Simulation summary

compound	functional	remark	minimum energy thermochemically required for the reaction at 0 K [eV]
dissociative electron capture by gaseous COS to give CS⁻ and atomic oxygen	B2GP-PLYP-D3(BJ)//ωB97X-D3(BJ)	not checked against measurements	6.93
the gas-phase dissociative electron attachment e⁻ + W(PF3)2 → W(PF3)⁻ + PF3	r2SCAN-D4//ωB97X-D3(BJ)	not checked against measurements; a ground state's spin is unsure	0.49
dissociative electron capture by gaseous BHI to give BH⁻ and atomic iodine	ωB97M-V//ωB97X-D3(BJ)	not checked against measurements	2.53
dissociative electron capture by gaseous COS to give CO + S⁻	r2SCAN-D4//ωB97X-D3(BJ)	not checked against measurements	1.52
dissociative electron ionisation of an isolated ZrOI2 molecule giving neutral ZrI2, O⁺ and 2 outgoing electrons	r2SCAN-D4//ωB97X-D3(BJ)	not checked against measurements	21.30
gas-phase dissociative ionization e⁻ + InMe2(OtBu) → InMe(OtBu) + CH3⁺ + 2 e⁻	PBE0-D3(BJ)//ωB97X-D3(BJ)	not checked against measurements	12.50
gas-phase ZnCl⁺ production via e⁻ + ZnCl(NSi2H6) → ZnCl⁺ + NSi2H6 + 2e⁻	PBE0-D3(BJ)//ωB97X-D3(BJ)	not checked against measurements	12.68
CrO⁺ formation from gas-phase CrO2 (e⁻ + CrO2 → CrO⁺ + O + 2e⁻)	B2GP-PLYP-D3(BJ)//ωB97X-D3(BJ)	not checked against measurements; spin-contaminated	14.27